First-principles data

crystal; theory; Ge-Cl distance (reacting bond in the first reactant) [Å]; Ge-Cl Mayer bond order (reacting bond in the first reactant); Hirshfeld charge on the Ge in the first reactant [e]
homogeneous gas reaction GeCl2 + GeH3 → GeCl + GeH3Cl (abstraction route); ωB97X-D3(BJ); 2.17; 1.10; 0.37